Simulation summary

formula	symmetry	method	heat of formation [eV per atom]
FrRb2Ag3As2	R-3m	MS2	-0.34
B3Al2P4As	R3m	r2SCAN meta-GGA	-0.24
Mg2VI6	P-31m	PET-OMat-S+D3(BJ) (machine-learned potential)	-1.16
BaCa3Se4	P4/mmm	r2SCAN meta-GGA	-2.26